Simulation summary

| compound | case | theory | V-O bond distance (bond to the leaving group) [Å] | absolute value of the imaginary frequency [cm⁻¹] |
|---|---|---|---|---|
| second activated complex formed as HCl splits the vanadium–oxygen bond of VO(OH)2-OVO(OH)2 (a cluster mimicking V2O5) in aqueous solution | 3 further explicit waters, etchant at 1 mol/L, its parts already together, a path on which the metal first binds the new group; at this point: H transfer | B3LYP-D4/C-PCM | 1.827 | 676 |